Computed values

Q: What does r2SCAN on r2SCAN+rVV10 geometries give for a surface Ga atom (bonded to 4 O, and to N of the adsorbate; 0.9 Å below the adsorbate-free surface's top heavy atom; one of 2 alike) beside intact adsorbed Sn(NMe2)4 on amorphous InGaZnO4 with 6.9 OH groups/nm² (coverage 0.86 per nm²) (remark: one small patch, and a learned potential made the glass; the surface is metastable, as it has a lower form; at best metastable, as a reacted form is lower)?
A: The net Bader charge of the gallium atom in the ground state is 1.89 e, the Ga Bader charge (core-hole state, incl. hole charge) is 2.26 e and the initial-state Ga 2p3/2 CLS range over like atoms (max − min) is 0.19 eV.

Q: What does r2SCAN give for a complex of the F interstitial and a substitutional P impurity at the N site in GaN (charge +3)?
A: The Bader atomic charge at a single Ga site (distance to defect centre: 2.1 Å) is 1.64 e, the Bader atomic charge at a single Ga site (distance to defect centre: 2.2 Å) is 1.63 e, the Bader atomic charge at a single N site (distance to defect centre: 2.2 Å) is -1.73 e, the Bader atomic charge at a single Ga site (distance to defect centre: 2.3 Å) is 1.27 e, the Bader atomic charge at a single Ga site (distance to defect centre: 2.9 Å) is 1.66 e and the Bader atomic charge at a single N site (distance to defect centre: 2.9 Å) is -1.81 e.